Crystal; System; Theory; Remark; Result
the reaction MoCl4* + Al* → MoCl3* + AlCl* on Mo(111); -; harmonic transition-state theory on optB88-vdW//rev-vdW-DF2; "the same calculation in rev-vdW-DF2 missed its lab check on barriers; only an estimate, as no saddle converged"; "log10 of the site-normalized forward rate constant in s⁻¹ at unit coverages, 200 °C 6.9; log10 of the site-normalized forward rate constant in s⁻¹ at unit coverages, 300 °C 8.1; log10 of the site-normalized forward rate constant in s⁻¹ at unit coverages, 400 °C 8.9; log10(k_rev/s⁻¹) at 300 °C, per site at unit coverages -6.7"
the reaction CH3C(CH)C(CH3)CHO* → CH3C(C)C(CH3)CHO* + H* on Ru(10-15); -; harmonic transition-state theory on rev-vdW-DF2; this method missed its lab check on barriers; "log10 of the rate constant of the forward reaction in s⁻¹ at 200 °C 13.0; log10 of the rate constant of the forward reaction in s⁻¹ at 300 °C 13.1; log10 of the rate constant of the forward reaction in s⁻¹ at 400 °C 13.1; log10(k_rev/s⁻¹) at 300 °C, per site at unit coverages 5.5"
H-elimination step cyclo[C(C)CHCHCHCH]* → cyclo[C(C)CCHCHCH]* + H* on an Ir(211) slab; -; harmonic transition-state theory on optB88-vdW//rev-vdW-DF2; the same calculation in rev-vdW-DF2 missed its lab check on barriers; "log10 of the rate constant of the forward reaction in s⁻¹ at 200 °C 4.2; log10 of the rate constant of the forward reaction in s⁻¹ at 300 °C 5.8; log10 of the rate constant of the forward reaction in s⁻¹ at 400 °C 6.9; log10(k_rev/s⁻¹) at 300 °C, per site at unit coverages 5.0"
O-precovered Rh(111) (11.9 × 10¹⁴ O cm⁻²): O2* → 2 O*; 1.01 nm² cell; harmonic transition-state theory on optB88-vdW//rev-vdW-DF2; the same calculation in rev-vdW-DF2 missed its lab check on clean surfaces' barriers; "log10 of the rate constant of the forward reaction in s⁻¹ at 200 °C 9.1; log10 of the rate constant of the forward reaction in s⁻¹ at 300 °C 9.8; log10 of the rate constant of the forward reaction in s⁻¹ at 400 °C 10.3; log10(k_rev/s⁻¹) at 300 °C, per site at unit coverages -2.6"